Calculated properties

- silylated SiO2 (α-cristobalite, (101) face) with 2.4 –OSi(CH₃)₃ and 2.4 residual OH per nm², Si atom (bonded to 2 Cl, and to O of the surface) of intact adsorbed SiCl2, coverage 0.61 per nm²: r²SCAN on r²SCAN+rVV10 geometries (remark: one of several forms of this termination; at best metastable, as a reacted form is lower) Bader charge on Si in the ground state 1.55 e, net Bader charge of the core-ionized silicon atom, core-hole charge included 1.46 e, gain in QTAIM electron population of the adsorbate due to the core hole (exaggerates the charge transfer) 0.30
- fully Cl-covered Si(111) (one terminal Cl per top Si), surface Si atom (bonded to 3 Si, and to F of the adsorbate; 1.3 Å below the adsorbate-free surface's top heavy atom) beside reacted XeF2 (split into Xe (with no bond to the surface) and 2 × F (on Si)), coverage 0.87 per nm²: r²SCAN on r²SCAN+rVV10 geometries (remark: other products may be lower) Bader charge on Si in the ground state 1.00 e, net Bader charge of the core-ionized silicon atom, core-hole charge included -0.15 e
- VN [P-6m2], Si migration by the vacancy mechanism, on N's site, paired with a vacancy of N: r2SCAN (remark: a structure wasn't relaxed in its final electronic state) net Bader charge of the Si atom in the transition state -0.32 e, magnetic moment of Si at the transition state 0.01 μ_B, relaxation volume at the saddle point 14.0 Å³, minimum Si-V distance at the transition state 2.18 Å, minimum Si-N distance at the transition state 2.67 Å
- 1 ML H(fcc)/Ru(0001), Si atom (in a molecule with no bond to the surface; bonded to N and 3 C) of intact adsorbed SiMe3(NEt2), coverage 0.99 per nm²: r²SCAN on r²SCAN+rVV10 geometries (remark: at best metastable, as a reacted form is lower; the hole is probably overscreened in this small cell) net Bader charge of the core-ionized silicon atom, core-hole charge included 2.20 e, gain in QTAIM electron population of the adsorbate due to the core hole (exaggerates the charge transfer) 0.23
- adsorbate-free (111) surface of CoSi2 with Si/Co/Si as its top three atomic layers, surface Si atom (bonded to 3 Co and 2 Si, and to Cl and Nb of the adsorbate; level with the adsorbate-free surface's top heavy atom; one of 2 alike) beside reacted NbCl5 (split into Cl3Nb (on Co and Si) and 2 × Cl (on Si)), coverage 0.91 per nm²: r²SCAN on r²SCAN+rVV10 geometries (remark: other products may be lower) Bader charge on Si in the ground state 0.76 e, net Bader charge of the core-ionized silicon atom, core-hole charge included -0.13 e
- bare amorphous Al2O3, Si atom (bonded to 2 H and 2 Cl) of intact adsorbed SiH2Cl2, coverage 0.90 per nm²: r²SCAN on r²SCAN+rVV10 geometries (remark: one small patch, and a learned potential made the glass; at best metastable, as a reacted form is lower) Bader charge on Si in the ground state 2.73 e, net Bader charge of the core-ionized silicon atom, core-hole charge included 1.93 e, gain in QTAIM electron population of the adsorbate due to the core hole (exaggerates the charge transfer) 0.12
- ZrSiO4 [I41/amd], F on O's site next to a vacancy of O, charge +1, atom: Si with 2 O at 1.64 to 1.65 Å and 1 F at 1.78 Å, 1.3 Å from the defect: r2SCAN ground-state Bader charge of Si 1.85 e, Si Bader charge variation ΔQ with respect to the perfect lattice -1.34 e
- hexagonal La2O3 [P-3m1], Si on La's site next to interstitial O, charge -1, on the O site with 4 La at 2.37 to 2.45 Å, atom: Si with 4 O at 1.63 to 1.68 Å, part of the defect: r2SCAN ground-state Bader charge of Si 3.16 e
- clean m-HfO2(-111), Si atom (bonded to 4 O, and to O of the surface) of intact adsorbed Si(OEt)4, coverage 0.76 per nm²: r²SCAN on r²SCAN+rVV10 geometries Bader charge on Si in the ground state 3.21 e, net Bader charge of the core-ionized silicon atom, core-hole charge included 3.33 e, gain in QTAIM electron population of the adsorbate due to the core hole (exaggerates the charge transfer) 0.28
- β-Si3N4(10-10) with 4.5 NH2 and 4.5 NH per nm², Si atom (bonded to 4 Cl, and to 2 N of the surface) of intact adsorbed SiCl4, coverage 0.76 per nm²: r²SCAN on r²SCAN+rVV10 geometries Bader charge on Si in the ground state 2.90 e, net Bader charge of the core-ionized silicon atom, core-hole charge included 2.23 e, gain in QTAIM electron population of the adsorbate due to the core hole (exaggerates the charge transfer) 0.46
- bare Si0.5Ge0.5(100), with buckled dimers (p(2×2)), surface Si atom (bonded to Si and 2 Ge, and to F of the adsorbate; 0.5 Å below the adsorbate-free surface's top heavy atom; one of 2 alike) beside reacted ClF3 (split into Cl (on Ge) and 3 × F (on Si)), coverage 0.82 per nm²: r²SCAN on r²SCAN+rVV10 geometries (remark: one random arrangement of the alloy; other products may be lower) Bader charge on Si in the ground state 0.96 e, net Bader charge of the core-ionized silicon atom, core-hole charge included 0.21 e, range (max − min) of Si 2p3/2 shifts over like atoms in the initial-state approximation 0.17 eV
- CuAu-I ordered InGaAs2, pair made of substitutional Si on the In site and a Ga vacancy defect, In and Ga in alternate (001) planes (the real alloy is mostly random), charge -2, atom: Si with 4 As at 2.36 to 2.44 Å, part of the defect: r2SCAN ground-state Bader charge of Si 1.06 e
- pristine C54 TiSi2(001), surface Si atom (bonded to Si and 4 Ti, and to Ti of the adsorbate; level with the adsorbate-free surface's top heavy atom; one of 2 alike) beside intact adsorbed TiI4, coverage 0.64 per nm²: r²SCAN on r²SCAN+rVV10 geometries (remark: the thin slab distorts; the surface is metastable, as it has a lower form; partly dissociated, with a bond stretched by over 18%) Bader charge on Si in the ground state -0.61 e, net Bader charge of the core-ionized silicon atom, core-hole charge included -1.13 e
- clean m-ZrO2(-111), Si atom (in Cl3Si; bonded to 3 Cl, and to Zr of the surface) of the adsorbed product of the step SiCl3* → SiCl2* + Cl* (earlier: Si2Cl6 dissociates at its bond to SiCl3; SiCl3 = trichlorosilyl), coverage 0.75 per nm²: r²SCAN on r²SCAN+rVV10 geometries (remark: the product may have lower forms) Bader charge on Si in the ground state 1.58 e, net Bader charge of the core-ionized silicon atom, core-hole charge included 1.30 e, gain in QTAIM electron population of the adsorbate due to the core hole (exaggerates the charge transfer) 0.27
- 4H-silicon carbide [P63mc], pair made of a C self-interstitial and F at an interstitial site, 4H polytype, charge -3, atom: Si with 5 C at 1.82 to 1.98 Å, 2.0 Å from the defect: r2SCAN ground-state Bader charge of Si 2.79 e, Si Bader charge variation ΔQ with respect to the perfect lattice 0.06 e
- bare (010) surface of NiSi (space group Pnma, b < a and b < c), surface Si atom (bonded to 4 Ni and Si, and to Hf of the adsorbate; 0.2 Å above the adsorbate-free surface's top heavy atom) beside intact adsorbed Hf(NMe2)4, coverage 0.44 per nm²: r²SCAN on r²SCAN+rVV10 geometries (remark: the thin slab distorts; the surface is metastable, as it has a lower form; partly dissociated, with a bond stretched by over 18%) Bader charge on Si in the ground state -0.02 e, net Bader charge of the core-ionized silicon atom, core-hole charge included -0.70 e
- cubic OsAl [Pm-3m], substitutional Si on the Al site: r2SCAN QTAIM atomic charge q(Si) 1.00 e, atomic magnetic moment of silicon 0 μ_B, Ω_rel -2.0 Å³, minimum Si-Os distance 2.54 Å, minimum Si-Al distance 3.03 Å
- cubic ZrC (zirconium carbide) [Fm-3m], vacancy-mediated Si diffusion, on Zr's site, paired with a vacancy of Zr: r2SCAN QTAIM charge of Si in the ground-state configuration 2.72 e, m_Si, lowest-energy state 0.02 μ_B, defect relaxation volume in the ground state 3.0 Å³, shortest Si–C interatomic distance in the most stable configuration 1.84 Å
- amorphous InGaZnO4 surface with OH at an areal density of 6.9 nm⁻², Si atom (in a molecule with no bond to the surface; bonded to 3 H and N) of intact adsorbed SiH3(NiPr2), coverage 0.86 per nm²: r²SCAN on r²SCAN+rVV10 geometries (remark: one small patch, and a learned potential made the glass; the surface is metastable, as it has a lower form) Bader charge on Si in the ground state 2.73 e, net Bader charge of the core-ionized silicon atom, core-hole charge included 2.05 e, gain in QTAIM electron population of the adsorbate due to the core hole (exaggerates the charge transfer) 0.09
- hexagonal TaN (tantalum nitride) [P-62m], vacancy-mediated Si diffusion, on Ta's site, paired with a vacancy of Ta: r2SCAN net Bader charge of the Si atom in the transition state 1.73 e, magnetic moment of Si at the transition state 0 μ_B, relaxation volume at the saddle point -7.9 Å³, minimum Si-N distance at the transition state 1.91 Å
- cubic yttrium oxide, pair made of substitutional Si on the Y site and H at an interstitial site, charge 0, on the Y site with 6 O at 2.28 Å, atom: Si with 1 H at 1.45 Å and 3 O at 1.68 Å, part of the defect: r2SCAN ground-state Bader charge of Si 3.03 e
- hydroxylated wurtzite ZnO(10-10) bearing terminal OH, bridging OH and H2O at 3.0, 3.0 and 3.0 per nm² respectively, Si atom (in Cl3Si; bonded to 3 Cl, and to O of the surface) of the adsorbed product of the step O-H* + SiCl4 → O-SiCl3* + HCl, coverage 0.75 per nm²: r²SCAN on r²SCAN+rVV10 geometries (remark: the product may have lower forms) Bader charge on Si in the ground state 2.98 e, net Bader charge of the core-ionized silicon atom, core-hole charge included 2.63 e, gain in QTAIM electron population of the adsorbate due to the core hole (exaggerates the charge transfer) 0.30
- Ge(100)-(2×1):H with H–Ge–Ge–H dimers, Si atom (in Cl5Si2; bonded to 2 Cl and Si, and to Ge of the surface) of the adsorbed product of the step Ge-H* + Si2Cl6 → Ge-Si(SiCl3)Cl2* + HCl (SiCl3 = trichlorosilyl), coverage 0.78 per nm²: r²SCAN on r²SCAN+rVV10 geometries (remark: the product may have lower forms) Bader charge on Si in the ground state 1.59 e, net Bader charge of the core-ionized silicon atom, core-hole charge included 0.56 e, gain in QTAIM electron population of the adsorbate due to the core hole (exaggerates the charge transfer) 0.63
- pristine β-Ga2O3(010), Si atom (in H8NSi3; bonded to 2 H and N, and to O of the surface) of reacted trisilylamine (split into H8NSi3 (on Ga and O) and H (on Ga)), coverage 0.73 per nm²: r²SCAN on r²SCAN+rVV10 geometries (remark: the surface is metastable, as it has a lower form; other products may be lower) Bader charge on Si in the ground state 2.87 e, net Bader charge of the core-ionized silicon atom, core-hole charge included 2.43 e, gain in QTAIM electron population of the adsorbate due to the core hole (exaggerates the charge transfer) 0.35
- bare Ti(0001) slab, Si atom (in C4H10NSi; bonded to N and 2 C, and to 2 Ti of the surface) of reacted SiMe2(NMe2)2 (split into C4H10NSi (on Ti), 2 × H (on Ti) and C2H6N (on Ti)), coverage 0.84 per nm²: r²SCAN on r²SCAN+rVV10 geometries (remark: other products may be lower) Bader charge on Si in the ground state 1.67 e, net Bader charge of the core-ionized silicon atom, core-hole charge included 0.99 e, gain in QTAIM electron population of the adsorbate due to the core hole (exaggerates the charge transfer) 0.81